formula, case, theory, remark, energy barrier from the adsorbed state [eV], transition-state energy relative to the separated reactants [eV], reverse barrier from the adsorbed products [eV], overall barrier including desorption (largest rise from any state to a later one) [eV]
Si0.5Ge0.5(100) (2×1) reconstruction with one Cl on each atom of the dimers, "etch step (*Si)SiCl3 + HCl(g) → *SiH + SiCl4(g) (HCl breaking the last Si-Si back bond; once the site has reacted with 2 HCl), 1.22 nm² cell", RPBE//r²SCAN+rVV10, r2SCAN+rVV10 missed its lab check on barriers; a higher saddle may lie on the way; a lower path may exist; includes the strain of a crowded layer; one random arrangement of the alloy, 2.22, 2.30, 4.71, 2.30